* amorphous In-Zn oxide (In:Zn = 2:1), In atom (bonded to 6 O; 3.57 Å from the defect) at interstitial H (charge -1; as H on metal; nearest metals In at 1.9 Å, In at 2.0 Å, Zn at 2.5 Å, Zn at 2.8 Å and In at 3.0 Å): r²SCAN (remark: not checked against measurements; a learned potential made the glass; usually not the lowest form at this charge; without the cell's charged background, about 0.2 eV higher per unit of positive charge; with the core hole its sign may differ) ΔEB(In 1s, initial state) with respect to the pristine-film In average -0.32 eV, initial-state In 1s core-level shift (CLS) from the same atom's binding energy in the pristine structure -0.04 eV